DFT results

crystal, system, theory, remark, core-level Ru 3d5/2 binding-energy shift (relative to the substrate's own line) [eV], initial-state part of the Ru 3d5/2 shift (relative to the substrate's own line) [eV], final-state (screening) part of the Ru 3d5/2 shift (relative to the substrate's own line) [eV]
bare RuAl(110), "surface Ru atom (bonded to 6 Al and 4 Ru, and to O of the adsorbate; 0.1 Å above the adsorbate-free surface's top heavy atom; one of 2 alike) beside reacted N2O (split into N2 (on Ru) and O (on Al and Ru)), coverage 1.00 per nm²", r2SCAN ΔSCF on r2SCAN+rVV10 geometries, "its lab check passed, but had no case like this; other products may be lower", 0.40, 0.55, -0.15